DFT results

According to DFT-PBEsol, Al2FeLa3O9 (#123) ((001) in-plane biaxial strain of -2.4%) has a density of states N(E) averaged over approximately EF ± 0.4 eV of 0.156 states/eV per atom, a degree of spin polarisation around EF of -46.15 %, a maximum site-projected spin moment of 1.908 μB, a strain energy of 17.39 meV atom⁻¹ and a direction-averaged in-plane stress σip (positive for tension) of -11.19 GPa.
At the DFT-r2SCAN level, BiLa2FeO6 (#148) (uniaxial strain ε = +0.8% along [1-100]) shows a magnetization M of 0.50 Bohr magnetons per atom.
According to PW91, a sheet of InSe (+0.75% biaxial strain in its plane) has a VBM depth below vacuum of 5.95 eV.
According to DFT-PBEsol, GaAl3Sb4 (Cc) has a hole effective mass (harmonic mean over directions) of 0.132 m_0.